First-principles data

- solid Pt(C8H11O2)2 (C8H11O2 has SMILES CC(=O)C1=C([O-])CCCC1), molecular crystal, space group Pbca, 4 formula units per primitive cell, hypothetical packing copied from the Pd analogue: rev-vdW-DF2 (remark: this method missed its lab check on differences between like compounds; this functional's sublimation energies depend on the pseudopotentials) static sublimation energy (no vibrations) 169.5 kJ/mol, sublimation enthalpy at 298 K (estimated as the static energy minus 2RT) 164.5 kJ/mol, energy to separate the crystal into unrelaxed molecules 172.2 kJ/mol, energy change of a free molecule on relaxing from its shape in the crystal -2.8 kJ/mol
- solid Zr(C12H24N3)2Cl2 (C12H24N3 has SMILES CC(C)N=C([N-]C(C)C)N1CCCCC1), molecular crystal, space group P-1, 2 formula units per primitive cell, hypothetical packing copied from the Ti analogue: r2SCAN-D4//rev-vdW-DF2 (remark: the same calculation in rev-vdW-DF2 missed its lab check on differences between like compounds) static sublimation energy (no vibrations) 158.5 kJ/mol, sublimation enthalpy at 298 K (estimated as the static energy minus 2RT) 153.6 kJ/mol, D4 dispersion part of the static sublimation energy 101.5 kJ/mol
- solid Zr(C7H15N2O)4 (C7H15N2O has SMILES CCN(C)C([O-])=NC(C)C), P21/c molecular solid, 4 f.u. in each primitive cell, hypothetical packing borrowed from the analogous hafnium compound: PBE0-D4//rev-vdW-DF2 (remark: the same calculation in rev-vdW-DF2 missed its lab check on differences between like compounds) static sublimation energy (no vibrations) 145.4 kJ/mol, sublimation enthalpy at 298 K (estimated as the static energy minus 2RT) 140.4 kJ/mol, D4 dispersion part of the static sublimation energy 168.1 kJ/mol
- solid Cr(py)(CO)3, 4 formula units per primitive cell of the P21/c molecular crystal: rev-vdW-DF2 (remark: this method missed its lab check on differences between like compounds; this functional's sublimation energies depend on the pseudopotentials) static sublimation energy (no vibrations) 100.5 kJ/mol, sublimation enthalpy at 298 K 94.1 kJ/mol, energy to separate the crystal into unrelaxed molecules 102.5 kJ/mol, energy change of a free molecule on relaxing from its shape in the crystal -2.0 kJ/mol
- reaction (1/2) Ni<sub>2</sub>(C<sub>8</sub>H<sub>20</sub>O<sub>4</sub>Sb)<sub>4</sub>(cr) → NiC<sub>16</sub>H<sub>40</sub>O<sub>8</sub>Sb<sub>2</sub>(g), molecular crystal, space group P-1, Z = 1 in the primitive cell: PBE0-D4//rev-vdW-DF2 (remark: the same calculation in rev-vdW-DF2 missed its lab check on differences between like compounds) static sublimation energy (no vibrations) 202.7 kJ/mol, sublimation enthalpy at 298 K (estimated as the static energy minus 2RT) 197.8 kJ/mol
- solid Ca(C9H23N3)(C2H12B2N)2 (C9H23N3 has SMILES CN(C)CCN(C)CCN(C)C, C2H12B2N has SMILES [BH3-][N+]([BH3-])(C)C), molecular crystal, space group P21/c, 4 formula units per primitive cell, hypothetical packing copied from the Ba analogue: r2SCAN+rVV10//rev-vdW-DF2 (remark: the same calculation in rev-vdW-DF2 missed its lab check on differences between like compounds) static sublimation energy (no vibrations) 147.9 kJ/mol, sublimation enthalpy at 298 K (estimated as the static energy minus 2RT) 142.9 kJ/mol
- solid Ti(C12H21Si)2 (C12H21Si has SMILES Cc1c(C)c([Si](C)(C)C)[c-](C)c1C), molecular crystal, space group Cmce, 2 formula units per primitive cell: rev-vdW-DF2 (remark: this method missed its lab check on differences between like compounds; this functional's sublimation energies depend on the pseudopotentials) static sublimation energy (no vibrations) 130.4 kJ/mol, sublimation enthalpy at 298 K (estimated as the static energy minus 2RT) 125.4 kJ/mol, energy to separate the crystal into unrelaxed molecules 151.0 kJ/mol, energy change of a free molecule on relaxing from its shape in the crystal -20.7 kJ/mol
- solid Zr(C11H23N2)(C5Me5)Cl2 (C11H23N2 has SMILES CCN=C([N-]C(C)(C)C)C(C)(C)C), molecular crystal, space group P21/c, 8 formula units per primitive cell, an ordered model of a disordered crystal: r2SCAN-D4//rev-vdW-DF2 (remark: the same calculation in rev-vdW-DF2 missed its lab check on differences between like compounds) static sublimation energy (no vibrations) 126.5 kJ/mol, sublimation enthalpy at 298 K (estimated as the static energy minus 2RT) 121.6 kJ/mol, D4 dispersion part of the static sublimation energy 84.2 kJ/mol
- the sublimation 1/3 Ga3(CH2SiMe3)6(N3)3(s) → GaC8H22N3Si2(g) (CH2SiMe3 has SMILES C[Si](C)(C)[CH2-]), molecular crystal, space group P-1, 2 formula units per primitive cell: PBE0-D4//rev-vdW-DF2 (remark: the same calculation in rev-vdW-DF2 missed its lab check on differences between like compounds) static sublimation energy (no vibrations) 150.8 kJ/mol, sublimation enthalpy at 298 K (estimated as the static energy minus 2RT) 145.8 kJ/mol
- sublimation of 2 BiF<sub>5</sub>(s) to Bi<sub>2</sub>F<sub>10</sub>(g), chain structure, space group I4/m, 1 formula unit per primitive cell: PBE0-D4//rev-vdW-DF2 (remark: the same calculation in rev-vdW-DF2 missed its lab check on differences between like compounds; the crystal's bond lengths may be wrong, to judge by measurements) static sublimation energy (no vibrations) 111.4 kJ/mol, sublimation enthalpy at 298 K 106.8 kJ/mol
- solid Cr(C6H5Cl)(CO)3 (C6H5Cl has SMILES Clc1ccccc1), molecular crystal, space group P212121, 4 formula units per primitive cell: r2SCAN+rVV10//rev-vdW-DF2 (remark: the same calculation in rev-vdW-DF2 missed its lab check on differences between like compounds) static sublimation energy (no vibrations) 115.2 kJ/mol, sublimation enthalpy at 298 K 109.1 kJ/mol
- sublimation 1/2 Al2(C11H23NO3)2(Me)2(s) → AlC12H26NO3(g) (C11H23NO3 has SMILES COCCN(CC(C)(C)[O-])CC(C)(C)[O-]), molecular crystal, space group P-1, Z = 1 in the primitive cell: rev-vdW-DF2 (remark: this method missed its lab check on differences between like compounds; this functional's sublimation energies depend on the pseudopotentials) static sublimation energy (no vibrations) 188.7 kJ/mol, sublimation enthalpy at 298 K 181.8 kJ/mol
- solid Co(C12H12) (C12H12 has SMILES c1c[cH-]c(CCc2ccc[cH-]2)c1), 18 formula units per primitive cell of the P-3c1 molecular crystal: rev-vdW-DF2 (remark: this method missed its lab check on differences between like compounds; this functional's sublimation energies depend on the pseudopotentials) static sublimation energy (no vibrations) 97.2 kJ/mol, sublimation enthalpy at 298 K (estimated as the static energy minus 2RT) 92.3 kJ/mol, energy to separate the crystal into unrelaxed molecules 98.3 kJ/mol, energy change of a free molecule on relaxing from its shape in the crystal -1.0 kJ/mol
- solid Fe(phen)2(CNS)2, molecular crystal, space group Pbcn, 4 formula units per primitive cell: r2SCAN+rVV10//rev-vdW-DF2 (remark: the same calculation in rev-vdW-DF2 missed its lab check on differences between like compounds) static sublimation energy (no vibrations) 278.3 kJ/mol, sublimation enthalpy at 298 K (estimated as the static energy minus 2RT) 273.3 kJ/mol
- solid Mn(C3HF4)(CO)5 (C3HF4 has SMILES FC(F)=[C-]C(F)F), 4 formula units per primitive cell of the P21/c molecular crystal: r2SCAN-D4//rev-vdW-DF2 (remark: the same calculation in rev-vdW-DF2 missed its lab check on differences between like compounds) static sublimation energy (no vibrations) 85.9 kJ/mol, sublimation enthalpy at 298 K 80.8 kJ/mol, D4 dispersion part of the static sublimation energy 47.9 kJ/mol
- direct conversion of solid HgI<sub>2</sub> into HgI<sub>2</sub> vapor, structure: layered, space group: P42/nmc, formula units per primitive cell: 2: r2SCAN+rVV10//rev-vdW-DF2 (remark: the same calculation in rev-vdW-DF2 missed its lab check on differences between like compounds; the volume may be wrong, to judge by measurements) static sublimation energy (no vibrations) 90.4 kJ/mol, sublimation enthalpy at 298 K 86.8 kJ/mol
- sublimation Ag4(C6H14PSSe)4(s) → Ag4(C6H14PSSe)4(g) (C6H14PSSe has SMILES CC(C)P(=S)([Se-])C(C)C), molecular crystal, P21/c, Z = 4 (primitive cell), ordered model of the disordered structure: r2SCAN+rVV10//rev-vdW-DF2 (remark: the same calculation in rev-vdW-DF2 missed its lab check on differences between like compounds) static sublimation energy (no vibrations) 255.7 kJ/mol, sublimation enthalpy at 298 K (estimated as the static energy minus 2RT) 250.8 kJ/mol
- solid Zn(C17H32N3)2 (C17H32N3 has SMILES CCN(CC)C(=NC1CCCCC1)[N-]C1CCCCC1), 4 formula units per primitive cell of the P21/c molecular crystal: r2SCAN-D4//rev-vdW-DF2 (remark: the same calculation in rev-vdW-DF2 missed its lab check on differences between like compounds) static sublimation energy (no vibrations) 173.4 kJ/mol, sublimation enthalpy at 298 K (estimated as the static energy minus 2RT) 168.5 kJ/mol, D4 dispersion part of the static sublimation energy 124.6 kJ/mol
- sublimation Bi2(Et)4(s) → Bi2(Et)4(g), 2 formula units per primitive cell of the P21/c molecular crystal: r2SCAN-D4//rev-vdW-DF2 (remark: the same calculation in rev-vdW-DF2 missed its lab check on differences between like compounds) static sublimation energy (no vibrations) 94.6 kJ/mol, sublimation enthalpy at 298 K 90.9 kJ/mol, D4 dispersion part of the static sublimation energy 60.8 kJ/mol
- sublimation 1/2 Al2(C5H10N)2(Me)4(s) → AlC7H16N(g) (C5H10N has SMILES [NH-]C1CCCC1), crystal of discrete molecules, P41212, 4 f.u. per primitive cell: PBE0-D4//rev-vdW-DF2 (remark: the same calculation in rev-vdW-DF2 missed its lab check on differences between like compounds) static sublimation energy (no vibrations) 181.5 kJ/mol, sublimation enthalpy at 298 K 175.3 kJ/mol
- solid C10H16N2S4Te (SMILES S=C(S[Te]SC(=S)N1CCCC1)N1CCCC1), 4 formula units per primitive cell of the P21/c molecular crystal: PBE0-D4//rev-vdW-DF2 (remark: the same calculation in rev-vdW-DF2 missed its lab check on differences between like compounds) static sublimation energy (no vibrations) 171.4 kJ/mol, sublimation enthalpy at 298 K (estimated as the static energy minus 2RT) 166.4 kJ/mol, D4 dispersion part of the static sublimation energy 159.4 kJ/mol
- sublimation 1/2 Ti2(C8H13O3)2(OiPr)6(s) → TiC17H34O6(g) (C8H13O3 has SMILES CC([O-])=CC(=O)OC(C)(C)C), P-1 molecular solid, 2 f.u. in each primitive cell, hypothetical packing borrowed from the analogous zirconium compound: rev-vdW-DF2 (remark: this method missed its lab check on differences between like compounds; this functional's sublimation energies depend on the pseudopotentials) static sublimation energy (no vibrations) 135.9 kJ/mol, sublimation enthalpy at 298 K (estimated as the static energy minus 2RT) 130.9 kJ/mol
- solid Fe(C16H23Si)2 (C16H23Si has SMILES CC(C)(C)c1c[c-]([Si](C)(C)C)c2ccccc12), molecular crystal, P21/c, Z = 4 (primitive cell), ordered model of the disordered structure: rev-vdW-DF2 (remark: this method missed its lab check on differences between like compounds; this functional's sublimation energies depend on the pseudopotentials) static sublimation energy (no vibrations) 155.7 kJ/mol, sublimation enthalpy at 298 K (estimated as the static energy minus 2RT) 150.8 kJ/mol, energy to separate the crystal into unrelaxed molecules 164.3 kJ/mol, energy change of a free molecule on relaxing from its shape in the crystal -8.6 kJ/mol
- solid Ba(C11H14F6NO3)2 (C11H14F6NO3 has SMILES CCOCCOCCN=C(C=C([O-])C(F)(F)F)C(F)(F)F), crystal of discrete molecules, P21, 4 f.u. per primitive cell: r2SCAN-D4//rev-vdW-DF2 (remark: the same calculation in rev-vdW-DF2 missed its lab check on differences between like compounds) static sublimation energy (no vibrations) 173.0 kJ/mol, sublimation enthalpy at 298 K (estimated as the static energy minus 2RT) 168.0 kJ/mol, D4 dispersion part of the static sublimation energy 100.6 kJ/mol
- solid Mg(C13H19N2)2 (C13H19N2 has SMILES CC(C)N=c1cccccc1[N-]C(C)C), 4 formula units per primitive cell of the P21/c molecular crystal: rev-vdW-DF2 (remark: this method missed its lab check on differences between like compounds; this functional's sublimation energies depend on the pseudopotentials) static sublimation energy (no vibrations) 166.8 kJ/mol, sublimation enthalpy at 298 K (estimated as the static energy minus 2RT) 161.8 kJ/mol, energy to separate the crystal into unrelaxed molecules 171.0 kJ/mol, energy change of a free molecule on relaxing from its shape in the crystal -4.2 kJ/mol
- solid V(S2CNEt2)2O, molecular crystal, space group P21/c, 4 formula units per primitive cell: r2SCAN-D4//rev-vdW-DF2 (remark: the same calculation in rev-vdW-DF2 missed its lab check on differences between like compounds) static sublimation energy (no vibrations) 159.8 kJ/mol, sublimation enthalpy at 298 K (estimated as the static energy minus 2RT) 154.9 kJ/mol, D4 dispersion part of the static sublimation energy 83.8 kJ/mol
- solid Fe(C10H14N)2 (C10H14N has SMILES c1cc[c-](CN2CCCC2)c1), molecular crystal, space group Pbcn, 4 formula units per primitive cell: rev-vdW-DF2 (remark: this method missed its lab check on differences between like compounds; this functional's sublimation energies depend on the pseudopotentials) static sublimation energy (no vibrations) 154.3 kJ/mol, sublimation enthalpy at 298 K (estimated as the static energy minus 2RT) 149.3 kJ/mol, energy to separate the crystal into unrelaxed molecules 159.4 kJ/mol, energy change of a free molecule on relaxing from its shape in the crystal -5.1 kJ/mol
- solid Ti(C10H24N2P)2(NMe2)2 (C10H24N2P has SMILES CN(C)P(=[N-])(C(C)(C)C)C(C)(C)C), molecular crystal, space group P21/c, 4 formula units per primitive cell: PBE0-D4//rev-vdW-DF2 (remark: the same calculation in rev-vdW-DF2 missed its lab check on differences between like compounds) static sublimation energy (no vibrations) 121.4 kJ/mol, sublimation enthalpy at 298 K (estimated as the static energy minus 2RT) 116.5 kJ/mol, D4 dispersion part of the static sublimation energy 147.4 kJ/mol
- sublimation In2(C12H27O4Si)2(Me)4(s) → In2(C12H27O4Si)2(Me)4(g) (C12H27O4Si has SMILES CC(C)(C)O[Si]([O-])(OC(C)(C)C)OC(C)(C)C), molecular crystal, space group Pnn2, 2 formula units per primitive cell, hypothetical packing copied from the Al analogue: r2SCAN-D4//rev-vdW-DF2 (remark: the same calculation in rev-vdW-DF2 missed its lab check on differences between like compounds; the real compound may be bridged, and far less volatile) static sublimation energy (no vibrations) 137.3 kJ/mol, sublimation enthalpy at 298 K (estimated as the static energy minus 2RT) 132.4 kJ/mol, D4 dispersion part of the static sublimation energy 109.2 kJ/mol
- solid Ti(C9H16NO2)2(NEt2)2 (C9H16NO2 has SMILES COCCCN=C(C)C=C(C)[O-]), C2/c molecular solid, 2 f.u. in each primitive cell, hypothetical packing borrowed from the analogous zirconium compound: PBE0-D4//rev-vdW-DF2 (remark: the same calculation in rev-vdW-DF2 missed its lab check on differences between like compounds) static sublimation energy (no vibrations) 129.5 kJ/mol, sublimation enthalpy at 298 K (estimated as the static energy minus 2RT) 124.6 kJ/mol, D4 dispersion part of the static sublimation energy 158.2 kJ/mol
- solid Hf(C11H20N3)(iPr-guan)(NMe2)2 (C11H20N3 has SMILES CC(C)(C)n1ccn(C(C)(C)C)c1=[N-]), molecular crystal, space group P212121, 4 formula units per primitive cell, hypothetical packing copied from the Ti analogue: r2SCAN-D4//rev-vdW-DF2 (remark: the same calculation in rev-vdW-DF2 missed its lab check on differences between like compounds) static sublimation energy (no vibrations) 127.9 kJ/mol, sublimation enthalpy at 298 K (estimated as the static energy minus 2RT) 122.9 kJ/mol, D4 dispersion part of the static sublimation energy 93.5 kJ/mol
- solid Y(C9H15O2)3(phen) (C9H15O2 has SMILES CC(C)C(=O)C=C([O-])C(C)C), molecular crystal, space group P21/c, 4 formula units per primitive cell, hypothetical packing copied from the Dy analogue: r2SCAN-D4//rev-vdW-DF2 (remark: the same calculation in rev-vdW-DF2 missed its lab check on differences between like compounds) static sublimation energy (no vibrations) 177.7 kJ/mol, sublimation enthalpy at 298 K (estimated as the static energy minus 2RT) 172.8 kJ/mol, D4 dispersion part of the static sublimation energy 129.4 kJ/mol